Simulation summary

Al8N4AsP3 in Cm, +1.5% uniaxial strain along [010]; DFT-PBEsol; energy relative to the unstrained cell 1.613 meV/atom; uniaxial stress, positive in tension 2.507 GPa
HfV2WO10 in P4, at 5 GPa; DFT-r2SCAN; volume 12.2 Å³ per atom
tetragonal CdMgS4SnZn in I-4; DFT-PBEsol; hole mass (harmonic mean over directions) 0.691 m_e
Sc2C in P-3m1; DFT-r2SCAN; density of states within about 0.2 eV of the Fermi level 0.776 states/eV per atom; mean Fermi velocity 2.203 10⁵ m/s